DFT results

[PBEsol] MgZnCd2Te4 (Cm), +3% biaxial strain in the (010) plane, other dimensions held: calculated minimum direct band gap = 0.763 eV
[r2SCAN] Au (Fm-3m), +1.5% biaxial strain in the (111) plane: D(E) averaged from about 0.2 eV below to about 0.2 eV above EF = 0.270 states/eV per atom, average Fermi velocity = 14.29 10⁵ m/s, direction-averaged ωp = 9.116 eV, in-plane Drude plasma frequency = 9.080 eV, c-axis Drude plasma frequency = 9.188 eV, direction-averaged resistivity scaling figure of merit (ρ0λ) = 8.547 10⁻¹⁶ Ω m² [experimental value: unstrained Au (Fm-3m): plasma energy = 8.89 eV (Drude fit to optical data), plasma energy = 8.83 eV (optical constants), plasma energy = 8.9 eV (Drude fit with constant interband permittivity)]
[G0W0+BSE] GeMgO6Y2 (R-3, #148): n(589 nm) with excitonic effects = 1.998
[r2SCAN] AlGa3N4 (P-43m, #215), (001) biaxial strain, ε = +2.4%: strain energy per atom = 10.54 meV per atom, mean in-plane stress σ∥ (positive = tensile) = 6.049 GPa
[r2SCAN] Ca3S2Te (P-3m1): calculated bandgap energy = 1.63 eV
[HSE06+D3(BJ)] Ga3In3S2SeTe3 (P1, #1): volume per atom = 25.5 A^3/atom
[HISS] Tl2ZrF6 (P-3m1), +3% biaxial strain in the (0001) plane: calculated bandgap energy = 6.52 eV
[PBEsol] Ag2Hf (P4/nmm, #129): stiffness matrix element C44 = 70.28 GPa, Voigt-Reuss-Hill Poisson ratio ν_VRH = 0.349, isotropic aggregate VP = 3.812 km/s, isotropic aggregate VS = 1.835 km/s, elastic-constant Debye temperature TD = 232.9 K
[SCAN] Ge3Si3Sn2 (Cm, #8) (remark: doubtful: it includes the strain energy of another functional's geometry): ΔEf = 0.08 eV per atom
[r2SCAN] MgZn3SeTe3 (R3m) (remark: without LO-TO splitting): highest optical phonon frequency at Γ = 268 cm-1
[HSE06] Al4GaP5 (I-4, #82), (001) biaxial strain, ε = -1.6%: calculated minimum direct band gap = 2.588 eV
[HISS] Ni2CoIn3 (Cmmm), on the lattice of Ni2AuIn3: calculated bandgap energy = 0.00 eV
[r2SCAN+D3(BJ)] Br3I (P-1, #2), pressure: 1 GPa (remark: without LO-TO splitting): highest optical phonon frequency at Γ = 228 cm-1
[r2SCAN+D3(BJ)] GeScSe3 (R-3, #148): volume per atom = 24.8 A^3/atom
[vdW-DF-cx] AsBrSr2 (R-3m, #166): ΔEf = -1.72 eV per atom
[HSE06] delta′-niobium nitride (P6_3/mmc, #194), uniaxial strain ∥ [1-100]: -1.5%: softest optical mode frequency at q = 0 (negative if unstable) = 176.5 cm-1
[MS2] Br5IInNa2Y (P1, #1): calculated minimum direct band gap = 3.353 eV
[PET-OMat-S (machine-learned potential)] As2HfRh2Zr (P-4m2, #115): stiffness matrix element C44 = 65.39 GPa, Voigt-Reuss-Hill Poisson ratio ν_VRH = 0.332, isotropic aggregate VP = 4.786 km/s, isotropic aggregate VS = 2.403 km/s, elastic-constant Debye temperature TD = 301.5 K
[LAK] MgPPd5 (P4/mmm, #123): volume per atom = 16.1 A^3/atom
[WC] potassium bismuth tungstate (I-4, #82): ΔEf = -2.08 eV per atom
[rSCAN] AsCaPt (P-6m2, #187) (remark: doubtful): average Fermi velocity = 6.411 10⁵ m/s
[HSE06+D3] chlorotrifluoromethane (Cmc2_1, #36): softest optical mode frequency at q = 0 (negative if unstable) = 19.93 cm-1
[PBEsol] Ru4Al3In9 (P1), -1.2% biaxial strain in the (001) plane: volume per atom = 20.3 A^3/atom
[LDA] Co3Se4V (P-43m, #215): softest optical mode frequency at q = 0 (negative if unstable) = 91.32 cm-1